DFT (r2SCAN) run on Tl2MnSnCl6 (space group R-3), (10-10) surface, 8.6 Å film (remark: not the ground state) finished: largest local magnetic moment (spin contribution) = 4.453 μB
DFT (LDA) run on VTe4, sheet (remark: doubtful: the moment doesn't fit the electron count, so bands are partly filled on this k-mesh) finished: largest local magnetic moment (spin contribution) = 1.747 μB